Relaxed structures from a DFT study of these cases:
- solid In(C13H25N2)(Me)2 (C13H25N2 has SMILES CC(=CC(C)=NC(C)(C)C)[N-]C(C)(C)C); molecular crystal, hypothetical packing copied from the Al analogue
- gaseous In(C13H25N2)(Me)2 (C13H25N2 has SMILES CC(=CC(C)=NC(C)(C)C)[N-]C(C)(C)C); hypothetical packing copied from the Al analogue

They can include metastable forms, forms that only their symmetry keeps from distorting, and reference structures, such as a clean host or a free molecule. Many lattices were held, and may come from another functional.

The crystal (InC15H31N2), relaxed in rev-vdW-DF2 with the lattice free:
{"group": "Fdd2", "cell": {"a": 17.752, "b": 24.177, "c": 8.062}, "sites": [["C", "8a", 0, 0, 0.7923], ["C", "16b", 0.0302, 0.3021, 0.2445], ["C", "16b", 0.0546, 0.4299, 0.828], ["C", "16b", 0.0611, 0.0307, 0.8577], ["C", "16b", 0.0936, 0.3009, 0.5149], ["C", "16b", 0.105, 0.3169, 0.3319], ["C", "16b", 0.1073, 0.0577, 0.7212], ["C", "16b", 0.1207, 0.3795, 0.3272], ["H", "8a", 0, 0, 0.657], ["H", "16b", 0.0148, 0.3956, 0.8488], ["H", "16b", 0.0172, 0.185, 0.824], ["H", "16b", 0.0223, 0.3224, 0.124], ["H", "16b", 0.0263, 0.257, 0.2268], ["H", "16b", 0.0461, 0.3245, 0.5666], ["H", "16b", 0.0713, 0.0646, 0.6123], ["H", "16b", 0.0733, 0.4025, 0.3824], ["H", "16b", 0.0776, 0.4429, 0.9489], ["H", "16b", 0.0781, 0.139, 0.1491], ["H", "16b", 0.0812, 0.2565, 0.5279], ["H", "16b", 0.096, 0.2805, 0.9322], ["H", "16b", 0.1011, 0.4146, 0.7504], ["H", "16b", 0.1067, 0.0611, 0.3409], ["H", "16b", 0.1185, 0.3476, 0.0063], ["H", "16b", 0.1214, 0.1452, 0.9505], ["In", "8a", 0, 0, 0.2047], ["N", "16b", 0.0787, 0.035, 0.0179]]}

A free molecule (15 C, 31 H, 1 In and 2 N atoms), relaxed in rev-vdW-DF2:
49
pbc="F F F"
H 2.53 1.936 -0.177
H 1.138 3.008 -2.523
H 1.738 3.603 -0.964
H 0.047 3.862 -1.418
H 3.488 -0.307 2.161
H 3.783 1.125 1.164
H 4.029 -0.494 0.484
H -2.68 2.576 0.232
H -3.286 3.399 -1.23
H -1.677 3.791 -0.585
H -3.226 0.379 -0.777
H -2.596 -0.06 -2.398
H -3.808 1.229 -2.216
H -0.936 1.554 -3.603
H -0.985 3.269 -3.12
H -2.474 2.448 -3.602
H 2.764 -2.928 0.244
H 2.702 -3.823 1.782
H 3.63 -2.323 1.68
H 0.453 -1.219 3.49
H 2.199 -0.904 3.446
H 1.606 -2.529 3.859
H 0.231 -3.485 0.543
H -0.695 -2.688 1.856
H 0.475 -3.96 2.239
H 0.034 -2.805 -1.689
H -0.91 -1.661 -2.672
H -1.75 -2.9 -1.696
H -2.774 0.455 1.586
H -1.83 -0.689 2.568
H -3.167 -1.287 1.546
C 1.67 1.271 -0.124
C 0.553 1.802 -0.821
C 1.952 0.107 0.635
N -0.634 1.212 -0.949
N 1.107 -0.898 0.862
C 0.875 3.148 -1.462
C 3.388 0.103 1.152
C -2.389 2.974 -0.752
C -2.917 0.774 -1.756
C -1.521 2.316 -3.066
C 2.713 -2.815 1.339
C 1.428 -1.651 3.218
C 0.284 -3.105 1.573
C -1.812 1.841 -1.625
C 1.417 -2.072 1.735
C -0.892 -2.213 -1.721
C -2.345 -0.558 1.604
In -0.927 -0.807 -0.048

A free molecule (15 C, 31 H, 1 In and 2 N atoms), relaxed in rev-vdW-DF2:
49
pbc="F F F"
H 2.452 2.051 0.017
H -0.095 3.9 -1.259
H 1.163 3.209 -2.299
H 1.561 3.74 -0.655
H 3.811 -0.792 1.285
H 3.345 0.562 2.331
H 3.952 0.871 0.694
H -2.892 2.317 -0.013
H -3.408 3.145 -1.508
H -1.927 3.656 -0.666
H -2.221 -0.169 -2.721
H -3.575 0.988 -2.668
H -3.114 0.125 -1.195
H -0.9 3.34 -3.094
H -2.212 2.394 -3.802
H -0.597 1.668 -3.634
H 3.253 -2.547 0.676
H 1.769 -3.256 0.005
H 2.481 -3.92 1.502
H 1.506 -0.907 3.64
H 3.103 -1.498 3.109
H 1.934 -2.627 3.8
H -0.581 -2.176 2.701
H 0.319 -3.711 2.645
H -0.437 -3.095 1.17
H -0.371 -3.236 -1.21
H -0.255 -1.925 -2.413
H -1.854 -2.565 -1.936
H -3.26 0.198 1.184
H -1.96 0.073 2.397
H -2.868 -1.385 1.903
C 1.617 1.352 0.011
C 0.516 1.854 -0.729
C 1.91 0.175 0.746
N -0.612 1.194 -0.985
N 1.059 -0.82 0.988
C 0.789 3.256 -1.265
C 3.334 0.192 1.294
C -2.533 2.784 -0.943
C -2.714 0.598 -2.105
C -1.327 2.334 -3.149
C 2.284 -2.992 0.941
C 2.037 -1.741 3.154
C 0.092 -2.791 2.087
C -1.749 1.754 -1.78
C 1.403 -2.043 1.777
C -0.848 -2.313 -1.571
C -2.44 -0.437 1.548
In -0.94 -0.786 -0.007
